DFT results

tetragonal Ag₂MgSiTe₄ [No. 82] (temperature: 300) was studied in r²SCAN+rVV10, where its κ_L along the highest-κ direction at 300 K (r2SCAN, BTE) equals 0.86 W m-1 K-1, its lattice contribution to the thermal conductivity at 300 K (directional average, single isotope per element, r2SCAN + BTE) equals 0.84 W m-1 K-1, its four-phonon (4ph) share of scattering among the phonons responsible for heat transport at 300 K from the Peierls–Boltzmann equation in r2SCAN equals 25.4 %, its phonon mean free path at which the normalized cumulative κ_L reaches 0.5 (BTE with r2SCAN, T = 300 K) equals 30.2 nm, its aa component of the lattice thermal conductivity tensor at 300 K (BTE with r2SCAN force constants) equals 0.86 W m-1 K-1 and its BTE-calculated b-direction phonon thermal conductivity κ_ph at 300 K in r2SCAN equals 0.86 W m-1 K-1.
Within r²SCANh, tetragonal Pr₂Ti₂O₅S₂ [No. 139] (remark: 4f levels left out) is found to have a calculated band gap of 1.93 eV.
orthorhombic Cu₄Au₃Al [No. 71] was studied in r2SCAN, where its square root of the Fermi-surface average of v_F² equals 9.78 10⁵ m/s, its plasma frequency ω_p along a equals 7.06 eV, its plasma frequency ω_p along b equals 6.62 eV and its ω_p,c equals 5.53 eV.
AgZn3GaS5 [P1] was studied in r²SCAN+rVV10, where its density equals 4.41 g/cc, its energy relative to competing phases equals 13 meV atom⁻¹ and its atomisation energy per atom equals 3.48 eV/atom.
Within r²SCAN+rVV10, without spin-orbit coupling, orthorhombic Ra₂PrInTe₅ [No. 36] is found to have an electron band mass of 0.25 m0.
CaAgAs [P-62m] was studied in r2SCAN (remark: only rough, in a semimetal), where its ω_p,mid/ω_p,max (principal values) equals 0.58.
Within r2SCAN, the (110) face of tetragonal Sc₃ZrCu₂ [No. 123] is found to have a γ_surf of 1.38 J/m^2.
orthorhombic Sc₃HfN₄ [No. 65] was studied in r2SCAN, where its density equals 6.73 g/cc, its energy relative to competing phases equals -4 meV atom⁻¹, its atomisation energy per atom equals 6.89 eV/atom and its total density of states (TDOS) at E_F equals 0.15 per eV per atom.
FePd8 [I4/mmm] was studied in G₀W₀@PBEsol, where its electron lifetime at 2 eV (G0W0 on PBEsol) equals 4.1 fs, its electron inelastic mean free path at 2 eV (G0W0 on top of PBEsol) equals 4.7 nm, its electron inelastic mean free path at 5 eV (G0W0 on top of PBEsol) equals 2.4 nm, its inelastic lifetime τ of 2 eV holes from PBEsol-based G0W0 equals 2.1 fs, its PBEsol+G₀W₀ inelastic mean free path (IMFP) of 2 eV holes equals 0.5 nm and its majority/minority spin ratio of the hot-electron mean free path at 2 eV from one-shot GW on top of PBEsol equals 4.8.
h-BN [No. 194] was studied in r²SCAN+rVV10, where its κ_L along the highest-κ direction at 300 K (r2SCAN, BTE) equals 295.76 W m-1 K-1.
monoclinic SrMn₂O(PO₄)₂ [No. 5] (temperature: 300, mass of: Sr, mass: 226.0) was studied in Boltzmann equation in r²SCAN+U, with Sr's mass set to 226, where its mean fractional linewidth ⟨Γ/ω⟩ at T = 300 K from the phonon BTE (r2SCAN+U, one element assigned a different mass) equals 2.49 %, its fraction of κ_L due to wave-like tunneling at 300 K from the r2SCAN+U Boltzmann transport equation with one element's atomic mass altered equals 14.34 %, its 4ph share of the total scattering rate of heat-carrying phonons at 300 K (r2SCAN+U phonon BTE, mass substitution on one element) equals 19.9 % and its phonon mean free path at 50% cumulative lattice thermal conductivity at 300 K (BTE, r2SCAN+U, one element's mass changed) equals 8.7 nm.
PrNi2Sn2 [I4/mmm] was studied in r2SCAN, where its average volume per atom equals 20.4 Å³ per atom.